Q: What does r²SCAN give for the (10$\bar{1}$0) surface plane of Ba$_{3}$Na$_{3}$AsSb$_{2}$ (P$\bar{6}$2m, hexagonal) (film thickness 21.6 Å)?
A: The ionisation energy is 2.86 eV.

Task: estimate the PBEsol+U result for ZnCuOS (P3m1, trigonal).
Answer: electronic density of states near the Fermi level (within about 0.2 eV) 0.381 states/eV per atom and ⟨v$_{F}$⟩ 4.025 10⁵ m/s

Q: What does PET-OMat-S (machine-learned potential) give for the Fe$_{Al}$ defect (site 4 of 4) in Al$_{4}$In$_{2}$N$_{3}$P$_{3}$ (P3m1, trigonal) (1 of 12 replaced)?
A: The energy of substitution is 1.77 eV.

Q: What does MACE-MPA-0 (machine-learned potential) give for CuPdSr$_{2}$As$_{2}$ (P$\bar{6}$m2, hexagonal) (remark: without LO-TO splitting)?
A: The highest phonon wavenumber at q = 0 (without LO–TO splitting) is 183 cm-1.

Task: estimate the DFT-LDA result for the (100) surface plane of PtCaSiGe$_{2}$ (I4mm, tetragonal) (film thickness 13.1 Å).
Answer: electron work function 4.17 eV

Q: What does DFT-LDA give for the (100) surface plane of In$_{5}$Nb$_{2}$ (P4/mbm, tetragonal) (film thickness 15.0 Å) (remark: doubtful: it includes the strain energy of another functional's geometry)?
A: The γ$_{surf}$ is 1.52 J/m2.

Q: What does HSE give for the (11-20) surface of RuNiCu2 (R3m) (3.9 Å film) (remark: doubtful: the cells may be in different spin or electronic states, so their differences needn't come from the stated change)?
A: The electronic density of states near the Fermi level (within about 0.2 eV) is 0.266 states/eV per atom.

Task: estimate the TASK result for the (100) surface plane of Sr$_{3}$BaSb$_{2}$O (I4mm, tetragonal) (film thickness 12.4 Å).
Answer: ionisation energy 1.72 eV

Q: What does HSE give for Al$_{4}$Ga$_{2}$PdLa (P4/mmm, tetragonal) (remark: doubtful)?
A: The electronic density of states near the Fermi level (within about 0.4 eV) is 0.184 states/eV per atom.

Task: estimate the HSE result for a sheet of CoPtSe4 (P2/m) (2 layers).
Answer: electron work function 5.92 eV

Task: estimate the HSE12 result for the (100) surface plane of Fr$_{2}$PoCl$_{4}$Br$_{2}$ (I4/mmm, tetragonal) (film thickness 7.7 Å).
Answer: ionisation energy 7.59 eV

Task: estimate the r²SCAN result for a neutral Cu vacancy in Cu6SnO8 (Fm-3m) (30-atom cell, from the pure elements).
Answer: defect formation energy 1.61 eV

Task: estimate the vdW-DF3-opt2 result for L12 Rh$_{3}$Ta.
Answer: electronic density of states near the Fermi level (within about 0.4 eV) 0.632 states/eV per atom

Task: estimate the r²SCAN result for the (101) surface of ZrMnGe2 (P4/nmm) (10.4 Å film) (remark: doubtful: the cells may be in different spin or electronic states, so their differences needn't come from the stated change).
Answer: γ$_{surf}$ 1.55 J/m2

Q: What does GGA-PBEsol give for Ba3Se2Po (P-3m1)?
A: The C$_{13}$ is 27.06 GPa, the C$_{33}$ is 53.42 GPa, the C$_{44}$ is 28.93 GPa, the ν$_{H}$ is 0.263, the polycrystalline longitudinal elastic wave velocity v$_{l}$ is 3.324 km s⁻¹ and the isotropic aggregate V$_{S}$ is 1.885 km s⁻¹.

Task: estimate the MS1 result for the (11$\bar{2}$0) surface plane of HfMgAs$_{2}$ (R$\bar{3}$m, rhombohedral) (film thickness 5.7 Å).
Answer: electronic density of states near the Fermi level (within about 0.2 eV) 0.457 states/eV per atom

Task: estimate the r²SCAN+rVV10 result for Ni6ZnSn (P-6m2).
Answer: electronic density of states near the Fermi level (within about 0.4 eV) 0.828 states/eV per atom, spin polarization near the Fermi level -43.01 % and largest local spin magnetic moment μ$_{spin}$ 0.318 Bohr magnetons

Task: estimate the BEEF-vdW result for the (010) surface plane of Ni$_{2}$Ti$_{2}$GeSi (Pmc2$_{1}$, orthorhombic) (film thickness 14.0 Å) (remark: doubtful: it includes the strain energy of another functional's geometry).
Answer: γ$_{surf}$ 2.25 J/m2

Q: What does GGA-PBEsol give for LaRuSn (C2/m)?
A: The cell volume per atom is 23.2 Å3/atom.

Task: estimate the r²SCAN result for Zn$_{3}$MgCd$_{4}$O$_{8}$ (P1, triclinic).
Answer: cell volume per atom 13.9 Å3/atom

Task: estimate the HSE result for InAlFe$_{3}$Si$_{3}$ (P$\bar{1}$, triclinic).
Answer: cell volume per atom 12.6 Å3/atom

Q: What does DFT-LDA give for LaAlB2O6 (R-3)?
A: The calculated largest eigenvalue gap in the neighborhood of the Fermi level is 4.755 eV and the calculated HOMO-LUMO gap is 4.755 eV.

Task: estimate the HISS result for the (100) surface plane of Ag$_{3}$AsS$_{4}$ (Pmn2$_{1}$, orthorhombic) (film thickness 7.7 Å) (remark: doubtful: it includes the strain energy of another functional's geometry).
Answer: γ$_{surf}$ 0.26 J/m2

Task: estimate the r²SCAN result for the Br$_{Te}$ defect in Zn$_{3}$HgSe$_{3}$Te (P3m1, trigonal) (1 of 4 replaced).
Answer: energy of substitution -0.36 eV

Q: What does SG4 give for Cu5Ge (R32)?
A: The electronic density of states near the Fermi level (within about 0.4 eV) is 0.276 states/eV per atom.

Task: estimate the r²SCAN result for the (110) surface plane of NbNiO$_{4}$ (I4$_{1}$md, tetragonal) (film thickness 9.3 Å).
Answer: total magnetic moment per atom 0.17 Bohr magnetons per atom

Q: What does HLE17 give for NiFr$_{2}$H$_{3}$F (Fmm2, orthorhombic)?
A: The average electron effective mass is 2.41 m0.

Q: What does GGA-PBEsol give for the Ca$_{Mg}$ defect in VMgO$_{3}$ (Cmcm, orthorhombic) (1 of 6 replaced) (remark: doubtful)?
A: The calculated largest eigenvalue gap in the neighborhood of the Fermi level is 2.485 eV.

Task: estimate the GGA-PBEsol result for the Si$_{As}$ defect in CuPd$_{5}$As (P4/mmm, tetragonal) (1 of 4 replaced).
Answer: electronic density of states near the Fermi level (within about 0.4 eV) 0.647 states/eV per atom

Task: estimate the MACE-MPA-0 (machine-learned potential) result for CaMgW2O8 (I-4) (remark: doubtful: the cell and its end members may not have kept one structure).
Answer: ΔH$_{mix}$ relative to CaWO$_{4}$ (I41/a) and MgWO$_{4}$ (I41/a) 23.40 meV atom⁻¹

Task: estimate the HSE06+BSE result for the (001) surface plane of AgYS$_{2}$ (P$\bar{4}$2$_{1}$m, tetragonal) (film thickness 4.1 Å).
Answer: lowest direct exciton binding energy 1.157 eV and energy of the first bright exciton 2.776 eV

Q: What does PET-MAD-S 1.6 (machine-learned potential) give for HfTa3V8 (P3m1)?
A: The K$_{0}$ is 152 GPa.